{"compound": "B11O3S9", "space_group": "P3", "method": "r2SCAN+rVV10", "ΔEf [eV atom⁻¹]": -0.92}
{"compound": "ZnSr2I6", "space_group": "P-1", "method": "r²SCAN", "ΔEf [eV atom⁻¹]": -1.53}
{"compound": "NiBi12O20", "space_group": "C2", "method": "r2SCAN+U", "ΔEf [eV atom⁻¹]": -1.29}
{"compound": "lithium pertechnetate", "space_group": "P-1", "method": "r²SCAN", "ΔEf [eV atom⁻¹]": -1.79}